Simulation summary

Compound, Symmetry, System, Theory, Harmonic mean of the directional hole effective masses [m₀]
HfGeO4, P21/c, -, DFT (PBEsol), 1.735
rhombohedral GaAlAsSb, "R3m, no. 160", in the GaAlPSb lattice, DFT (PBEsol), 0.140